DFT results

Calculations on orthorhombic Y2AgSe (Cmcm) with DFT-r2SCAN yield an enthalpy of formation of -1.18 eV atom⁻¹.

With DFT-r2SCAN, we obtain for orthorhombic Rb2Ir2PtGe3 (Pmmn) a calculated bandgap of 0.00 eV.

With r2SCAN+rVV10, we obtain for beta-HgS a magnetization M of 0.00 μ_B/atom.

With r2SCAN+rVV10, we obtain for orthorhombic CsBa4O4 (Cmcm) a magnetization M of 0.00 μ_B/atom.

With DFT-r2SCAN, we obtain for triclinic PdAlF6 (P-1) (remark: the magnetic order is undecided) a magnetization M of 0.00 μ_B/atom.

With DFT-r2SCAN, we obtain for the (100) cubic Na2MoO4 surface (Fd-3m) (remark: may be polar) a surface energy of 1.38 J/m^2.

Calculations on the (10-14) rhombohedral AcCu3 surface (R-3m) with r2SCAN+rVV10 yield a surface energy of 1.16 J/m^2.

Calculations on rhombohedral TiNb15Co16Ge12Si4 (R3m) with DFT-r2SCAN yield a bulk elastic modulus of 195 GPa.